tetragonal ThSbTe (space group P4/nmm) / r2SCAN, intrinsic part, bands filled at 300 K / collinear spin Hall conductivity from r2SCAN with spins parallel to the spin current: 185 ħ/e S/cm / intrinsic spin Hall conductivity calculated with r²SCAN: -52 ħ/e S/cm
ZrTe5 (space group Cmcm) / r2SCAN, intrinsic part, bands filled at 300 K / collinear spin Hall conductivity from r2SCAN with spins parallel to the spin current: 208 ħ/e S/cm / intrinsic spin Hall conductivity calculated with r²SCAN: 125 ħ/e S/cm
tetragonal HgPb2Sb2 (space group I4/mmm) / r2SCAN, intrinsic part, bands filled at 300 K / collinear spin Hall conductivity from r2SCAN with spins parallel to the spin current: 200 ħ/e S/cm / intrinsic spin Hall conductivity calculated with r²SCAN: 320 ħ/e S/cm
rhombohedral Sb3O3Se (space group R-3) / r2SCAN, intrinsic part, bands filled at 300 K / collinear spin Hall conductivity from r2SCAN with spins parallel to the spin current: 121 ħ/e S/cm / intrinsic spin Hall conductivity calculated with r²SCAN: 30 ħ/e S/cm